First-principles data

With RPBE + transition-state theory with r2SCAN vibrations, we obtain for a Nb interstitial in NbSi$_2$ (niobium disilicide) [P6$_2$22] (remark: the same calculation in r2SCAN missed its lab check on diffusion in compounds) a log10 D$_d$ ∥ c (defect diffusivity in cm²/s, T = 300 °C) of -9.0.
With r2SCAN + transition-state theory with r2SCAN vibrations, we obtain for an adsorbed aluminum atom on the Al-terminated surface of (11$\bar{1}$)-oriented C2/m CuAl (top atoms shifted to the lowest form found in the cut's own cell, cell with β = 125°) (remark: this method missed its lab check on pure metals' adatoms; a lower path may exist; another, rearranged cut of this plane is lower; this form of the face wouldn't be stable in equilibrium) a lg D$_{defect}$ (D in cm²/s, 300 °C, ⊥ [1$\bar{1}$0]) of -9.4.